DFT results

According to HSEsol, a two-dimensional structure of ZrSn<sub>2</sub>S<sub>3</sub>Se<sub>3</sub> (remark: doubtful) has an ionization energy of 6.77 eV.

At the HSE06@PBE level, orthorhombic PbGeO<sub>2</sub> (Cmc2<sub>1</sub>) shows a theoretical band gap of 2.31 eV.

According to DFT (r2SCAN), tetragonal Ag<sub>2</sub>AlGaS<sub>4</sub> (silver aluminum gallium sulfide) (I-4) has a density of 4.290 g/cm³, a mean distance to the nearest neighbour of 2.336 Å, a lattice constant a of 5.738 Å, a lattice constant c of 10.36 Å and a mean distance from the S site to its 4 nearest neighbours of 2.415 Å.

At the SevenNet-0 (machine-learned potential) level, trigonal MnNiTe<sub>2</sub> (manganese nickel telluride) (P-3m1) shows an energy of formation of -0.16 eV/atom.

At the DFT (PBE) level, orthorhombic Mn-Fe-Co-Ni compound MnFeCo<sub>2</sub>Ni<sub>4</sub> (Pmm2) (+1% biaxial strain in the (010) plane) shows a lattice constant a of 3.588 Å, a lattice constant b of 3.521 Å, a lattice constant c of 7.174 Å, a density of 8.491 g/cm³, a mean distance to the nearest neighbour of 2.493 Å and a shortest distance from Fe to its first shell of neighbours of 2.464 Å.

According to SevenNet-0 (machine-learned potential), tetragonal Cu-Ni compound Cu<sub>3</sub>Ni<sub>2</sub> (P4/mmm) has an energy of formation of 0.02 eV/atom.

According to DFT (PBE), trigonal ScLuO<sub>3</sub> (scandium lutetium oxide) (P3m1) (+3.6% biaxial strain in the (0001) plane) has a mean in-plane stress, positive in tension of 9.302 GPa.

At the DFT (r2SCAN) level, cubic Sr<sub>2</sub>ZrTiO<sub>6</sub> (strontium zirconium titanium oxide) (Fm-3m) shows an energy of formation of -3.55 eV/atom.